Formula	Case	Method	Remark	Result
antipolar Pbca phase of ZrO₂ with 6.25% Si substitution on the cation sublattice	Zr₃₀Si₂O₆₄ SQS supercell, one configuration, matched to the polar phase's (001) plane at +3% biaxial strain, own lowest-energy orientation	DFT-r2SCAN	not checked against measurements	pseudocubic lattice parameter, shortest axis 4.909 Å; intermediate edge length of the pseudocubic cell 5.211 Å; largest of the three pseudocubic cell lengths 5.488 Å
Si-terminated C54-TiSi₂(111) with one Ti atom 1.0 Å below the surface replaced by Rh	lattice parameters a < b < c	rev-vdW-DF2	the clean surface is partly reconstructed	height of the rhodium atom over the uppermost atoms of the pristine surface -1.22 Å; off-site relaxation distance of rhodium 0.26 Å; shortest d(Rh–Si) 2.41 Å; net Bader charge of Rh -0.96 e; maximum displacement of the host atoms 0.22 Å
reaction Rh(EtCp)(chd)* → Rh(cyclo[C(CHCH3)CHCHCHCH])(chd)* + H* on Rh(111)	chd: 1,3-cyclohexadiene	optB88-vdW//rev-vdW-DF2	the same calculation in rev-vdW-DF2 missed its lab check	E_TS − E_IS, with the adsorbed reactant as initial state 0.45 eV; apparent activation barrier, referenced to the gas-phase reactant -1.07 eV
fcc Cu	at the r2SCAN equilibrium geometry	DFT-PBEsol	-	ballistic-limit conductance per cross-sectional area, current crossing the (001) plane 1.11 ×10¹⁵ S/m²; ballistic-limit conductance per cross-sectional area, current crossing the (110) plane 1.17 ×10¹⁵ S/m²; ballistic-limit conductance per cross-sectional area, current crossing the (111) plane 1.11 ×10¹⁵ S/m²